Simulation summary

## Si2N2O [Cmc21], N on O's site, charge +1, spin 1, about Cs symmetry, nucleus: Si with 4 N at 1.69 to 1.77 Å, 1.77 Å from the atom with the most spin, mean of 2 alike
HSE results
remark: HSE06, which gave the structure, may spread the hole too far; the isotropic part lacks core polarization
weakest principal silicon-29 hyperfine coupling: 21.7 MHz
²⁹Si A-tensor principal component of second-largest magnitude: 22.7 MHz
²⁹Si principal hyperfine coupling constant of largest magnitude: 23.0 MHz

## monoclinic hafnium oxide [#14], C dopant on an O site, O site type: 3 × Hf at mean 2.08 Å, spin polarization 0 μB at q = +4 and 1 μB at q = +3, metastable minimum used for q = +3
HISS results
remark: it has rearranged away from the named sites; the host also self-traps holes; such values missed their lab check
vertical emission energy for radiative capture of a hole by the defect in charge state +3: 1.86 eV
vertical optical ionization energy, hole to the valence band, initial charge state +4: 4.81 eV

## alpha-Al2O3 [R-3c], As on O's site, charge -1, no free-carrier scattering, 1e20 defects/cm³, averaged over directions
r2SCAN + T-matrix and Boltzmann transport results
remark: this method missed its lab check on dopants that give free carriers; the defect's scattering is probably a little low
200 K lattice thermal conductivity: 38.7 W/mK
400 K lattice thermal conductivity: 19.3 W/mK
600 K lattice thermal conductivity: 13.7 W/mK

## clean Mo(110) surface, N atom (bonded to 2 C, and to 2 Mo of the surface) of intact adsorbed imidazole, surface concentration Γ = 0.89 nm⁻²
PBEsol ΔSCF on r2SCAN+rVV10 geometries results
remark: its lab check passed, but had no case like this
Fermi-referenced N 1s XPS binding energy calibrated to a single measured peak: 398.67 eV

## CH2CHCHCO adsorbed on Rh(211)
detailed balance with unit sticking on optB88-vdW//rev-vdW-DF2 results
remark: the same calculation in rev-vdW-DF2 missed its lab check on binding energies
log10 of the rate constant for desorption in s⁻¹ at 200 °C: -12.9
log10 of the rate constant for desorption in s⁻¹ at 300 °C: -7.3
log10 of the rate constant for desorption in s⁻¹ at 400 °C: -3.4

## BMe3 adsorbed on bare cubic TaN(100), distorted, molecularly adsorbed at 0.65 per nm²
vdW-DF2 results
remark: the same calculation in r2SCAN+rVV10 missed its lab check; the thin slab distorts; the surface is metastable, as it has a lower form
adsorption energy (negative if bound): -0.58 eV

## O adatom on a freestanding WSi2N4 monolayer
rev-vdW-DF2 results
remark: an unsure charge correction; such values missed their lab check
(-/2-) double acceptor level above the valence band: 1.43 eV
(-/2-) double acceptor level below the conduction band: 0.65 eV
vacuum-referenced (-1/-2) charge transition level: -3.92 eV

## gaseous SeF3, name: selenium trifluoride
r2SCAN-D4//ωB97X-D3(BJ) results
remark: this method's mean absolute error is over its lab check's limit
adiabatic EA: 2.97 eV

## amorphous InGaZnO4 of low density (4.75 g/cm³), O atom (bonded to 1 In and 2 Zn at 1.88 to 1.99 Å), defect-free, quenched sample 4
LAK on r2SCAN geometries results
remark: such values missed their lab check; a learned potential made the glass
¹⁷O quadrupole coupling constant (C_Q): 4.95 MHz

## F2/α-cristobalite SiO2(101), surface groups: 2.4 OSiMe3 nm⁻² + 2.4 OH nm⁻², molecularly adsorbed at 0.61 per nm²
ωB97M-V//r2SCAN+rVV10 results
remark: not checked against measurements; one of several forms of this termination; at best metastable, as a reacted form is lower in r2SCAN+rVV10
adsorption energy (negative if bound): -0.11 eV

## 3C-silicon carbide [#216], Ag dopant on a Si site
r2SCAN with HSE06 band edges results
remark: less sure for a partly filled d or f shell
(0/-) acceptor level above the valence band: 1.77 eV
(0/-) acceptor level below the conduction band: 0.45 eV

## yttrium-doped wurtzite Al0.67Sc0.33N (2.08% of cation sites), zero pressure, single Al31Sc16YN48 SQS realization, uniform (no nucleation or domain walls) switching through the layered hexagonal structure
r²SCAN results
remark: not checked against measurements
switching barrier Eb: 93.8 meV per formula unit
relative energy of the reversed state (initial state = 0, dopants not redistributed): 3.8 meV per formula unit

## rhombohedral bismuth telluride [#166], interstitial As, under the most favourable growth conditions for the dopant, Δμ_As = 0 eV relative to the elemental phase
r2SCAN+rVV10 with HSE06 band edges results
remark: a lower state may be missing; not checked against measurements
formation energy at the VBM for charge state +3: 0.42 eV
formation energy at the VBM for charge state +2: 1.02 eV
formation energy at the VBM for charge state +1: 1.50 eV
formation energy at the VBM for charge state 0: 2.06 eV
formation energy at the VBM for charge state -1: 2.57 eV
formation energy at the VBM for charge state -3: 5.21 eV

## ZrF4 + HI → ZrF3I + HF (gas-phase protonolysis)
ωB97X-D3(BJ) results
length of the reacting Zr–F bond in the first reactant: 1.90 Å
first-reactant Mayer bond order for the Zr–F bond that undergoes reaction: 0.92
first reactant's Hirshfeld charge on zirconium: 1.06 e
internuclear distance of the reacting H–I bond in the second reactant: 1.61 Å
MBO of the reacting H–I bond in reactant 2: 0.99

## m-phase HfO2 (P21/c) with a silicon content of 12.5% of all cations, stress-free, Hf28Si4O64 SQS supercell, one configuration
r2SCAN+rVV10 results
remark: not checked against measurements; the monoclinic phase is strongly distorted
VRH bulk modulus: 193 GPa
VRH shear modulus: 75 GPa

## AlN with dual cation substitution by Ca (16.7%) and V (8.33%) in the layered-hexagonal (h-BN-type) phase, layers held planar, stress-free, Al36Ca8V4N48 SQS supercell, one configuration
r2SCAN+rVV10 results
effective number of nearest neighbors of N: 4.1
average first-shell bond length of N: 1.972 Å